Simulation summary

Task: estimate the r2SCAN+rVV10 result for a surface Al atom (bonded to 7 Al, and to 2 O of the adsorbate; 0.1 Å above the adsorbate-free surface's top heavy atom; one of 2 alike) beside reacted O3 (split into 3 × O (on Al)) on bare (111)-oriented aluminum surface (coverage 0.91 per nm²) (remark: other products may be lower).
Answer: Al-Al bond length (min) 2.75 Å, maximum bond distance r_max(Al–Al) 2.99 Å and bond length between surface Al and adsorbate O 1.82 Å